Computed values

## interstitial O near the interface of SiO2 on the polar faces of GaN, 0.2 Å into the GaN from interface 1, the Ga face, (0001), of GaN against SiO2, bonded to 2 Ga + 1 N at charge +2, bonded to 3 Ga at charge -2
DFT (r2SCAN) results
remark: one site in one model; shallow levels aren't counted
q(EF = E_VBM), GaN: 0.00 e
stable charge state for the Fermi level at the GaN conduction band minimum: -2 e